According to OFR2, CoSiV (P-62m, No. 189) (keeping the MnCoSi lattice) has a density of states N(E) averaged over approximately E_F ± 0.2 eV of 0.821 states/eV per atom, an electron spin polarization in an energy window around E_F of 21.81 % and a largest on-site spin moment of 0.551 μB.
At the PBEsol level, Mn5ZnGa4 (P4/mmm) shows a unit-cell edge length a of 2.678 angstrom, a c-axis lattice parameter of 17.77 angstrom, a crystallographic density D_x of 8.066 g/cm^3, a mean NN distance of 2.593 angstrom, a shortest Zn nearest-neighbour distance of 2.600 angstrom and a largest Zn–ligand distance in the first coordination shell of 2.678 angstrom.
At the r2SCAN level, AuBaMg (P-62m, No. 189) (ε_[11-20] = -1.5%, uniaxial) shows a volume of 30 Å3/atom.
At the LDA level, As3Ir4La2Mn (P-4m2, No. 115) (remark: not the ground state) shows a calculated energy gap of 0.0 eV.
According to r2SCAN, ordered AlP0.625As0.375 (Amm2, No. 38) has a bulk modulus B_0 of 85 GPa.
At the r2SCAN+D3(BJ) level, Hf2VS2Se4 (P-3m1) shows a ΔE_f of -1.4 eV/atom.
At the HSE06 level, L12 TiPt3 (Pm-3m) (+1% uniaxial strain along [001]) (remark: doubtful) shows a density of states N(E) averaged over approximately E_F ± 0.2 eV of 0.221 states/eV per atom.
According to PET-MAD-S 1.6 (machine-learned potential), Au3CuLa2Sb4 (P-4m2, No. 115) has a lowest Γ-point phonon frequency excluding acoustic modes (imaginary reported as negative) of -33.32 1/cm.